With GGA-PBEsol, we obtain for a single Zr adatom at a B step (with a triangular microfacet) of Cu(111) (remark: the adatom is metastable, as it's lower once it enters or rearranges the surface) an E_step − E_terrace (adatom at the lower step edge) of -1.167 eV. Calculations on the aqueous reaction H2O + GeF(OH)(SiH3)2 → GeF(OH)2(SiH3) + SiH4 (undissociated molecules at 1 mol/L in pure water, no explicit solvent) with DLPNO-CCSD(T)/CBS//B3LYP-D4 plus ωB97M-V/SMD solvation (remark: checked against only a few measurements) yield a free-energy change ΔG from reactants to products at 25 °C of -37.8 kJ/mol. Calculations on Ge on 1L 1T-ZrS₂ (one adsorbed atom) with r2SCAN+rVV10 (remark: may depend on the cell and k-mesh) yield a nearest S neighbor distance in the transition-state geometry of the most favorable hop of 2.33 angstrom, a hTS of the easiest hop (zero at the clean surface's outermost atom) of 1.43 angstrom, an atoms-in-molecules (AIM) charge at the saddle point of the minimum-barrier hop of 0.94 e and an abs(μ_spin) on the adatom (Hirshfeld, easiest-hop saddle) of 0.00 μB. Calculations on the reaction Sn-O + H2O → Sn-OH + H-O of one molecule with one Sn-O bond in SnO₂ in the amorphous state (one bond chosen for product stability, 1.97 Å long, coordination 5 O at the attacked Sn and 2 Sn at the leaving O, angle at that O 142°) with PBE0-D3(BJ) on r2SCAN+rVV10 geometries (remark: not checked against measurements; a learned potential made the glass; other bonds change too; the search is unsure in glasses with a metal) yield a reactant complex energy with respect to the isolated molecule and the empty glass of -0.83 eV.